Computed values

Na2Pd3Pt3GeSi3 (space group #65) by r²SCAN → mass density 9.12 g/cc, energy above the convex hull of competing phases -9 meV/atom, cohesion energy 4.77 eV per atom, total density of states (TDOS) at EF 0.26 per eV per atom
lithium pentafluoroorthotellurate (space group #1) by r²SCAN → mass density 3.94 g/cc, energy above the convex hull of competing phases 25 meV/atom, cohesion energy 3.58 eV per atom
ordered inverse spinel magnesium orthotitanate by PBEsol → mass density 3.55 g/cc, energy above the convex hull of competing phases 10 meV/atom [expt.: density = 3.52 g/cm³ (tetragonal)]
La3SnSb4S12 (space group #1) by r2SCAN+rVV10 → mass density 4.70 g/cc, energy above the convex hull of competing phases 74 meV/atom, cohesion energy 4.33 eV per atom
SiOSe (space group #62) by rev-vdW-DF2 → mass density 3.35 g/cc, energy above the convex hull of competing phases 73 meV/atom
Mo2CuZn2Ga (space group #12) by r²SCAN → mass density 9.32 g/cc, cohesion energy 3.55 eV per atom, total density of states (TDOS) at EF 0.316 per eV per atom
YIr3 (space group #221) by r²SCAN → mass density 16.88 g/cc, energy above the convex hull of competing phases 230 meV/atom, cohesion energy 6.79 eV per atom, total density of states (TDOS) at EF 1.02 per eV per atom
Ba3Ru2O7 (space group #139) by r²SCAN → mass density 6.99 g/cc, energy above the convex hull of competing phases 10 meV/atom, cohesion energy 5.41 eV per atom, total density of states (TDOS) at EF 0.17 per eV per atom
triiron silicide (space group #225) by r²SCAN → mass density 7.34 g/cc, energy above the convex hull of competing phases 15 meV/atom, cohesion energy 4.87 eV per atom, total density of states (TDOS) at EF 0.69 per eV per atom [expt.: density = 7.191 g/cm³ (single crystal, 293 K)]
barium orthotitanate (space group #139) by r²SCAN → mass density 5.99 g/cc, energy above the convex hull of competing phases 15 meV/atom, cohesion energy 6.15 eV per atom [expt.: Ba2TiO4 (P21/c): density = 5.3 g/cm³ (pycnometric)]
InRe3N6 (space group #141) by r²SCAN → mass density 5.58 g/cc, energy above the convex hull of competing phases 285 meV/atom, cohesion energy 5.25 eV per atom, total density of states (TDOS) at EF 0.35 per eV per atom
Ba4RuZn (space group #166) by r²SCAN → mass density 5.00 g/cc, cohesion energy 2.51 eV per atom, total density of states (TDOS) at EF 0.51 per eV per atom